DFT results

formula & space group & method & static relative permittivity \\
\hline
wolframite-type FeVO4 & P2/c & r2SCAN+U, with HSE06's ε∞ & 37.3 \\
barium tungsten oxide (Ba$_2$WO$_5$) & Cmc2$_1$, no. 36 & r²SCAN & 19.1 \\
zinc titanium molybdenum oxide (ZnTiMoO$_6$) & R3, no. 146 & r2SCANh & 23.6 \\
yttrium gold scandium sulfide (YAu$_8$Sc$_7$S$_{16}$) & Pm, no. 6 & r2SCANh & 15.0 \\
zinc-blende BSb & - & HSEsol & 10.7 \\
C5 Si2 & Pna2$_1$, no. 33 & r²SCAN & 21.0 \\
orthorhombic MgGeN$_2$ & - & r²SCAN & 8.7 \\
LiAl3O4(OH)2 & R3m & r²SCAN & 30.2 \\
LaNb3O6 & P6322 & r²SCAN & 13.9 \\
titanium niobium oxide (TiNb$_3$O$_6$) & R$\bar{3}$, no. 148 & HSE & 19.0 \\
Ca2TeF2 & P-3m1 & r²SCAN & 11.2 \\
F3 Nb1 O1 & Cc, no. 9 & r²SCAN & 10.2 \\
C2 Li1 N7 Na4 & I4/mmm, no. 139 & r²SCAN & 10.5 \\
Ba3 O5 Si1 & I4/mcm, no. 140 & r²SCAN & 23.0 \\
F6 Li2 O16 Si1 W4 Zn4 & C2/m, no. 12 & r2SCANh & 12.9 \\
CsRb2Hf3Ge3TaO16 & Cmc21 & r2SCANh & 14.1 \\